Computed values

Crystal  Space group  Case  Functional  Result
wurtzite GaAs  P63mc  -1.6% uniaxial strain along [1-100]  GFN1-xTB (tight binding)  strain-induced change in total energy 1.575 meV/atom; tension-positive uniaxial stress -1.334 GPa
cubic VSi₃  Pm3̄n  -  PBEsol  formation enthalpy -0.05 eV/atom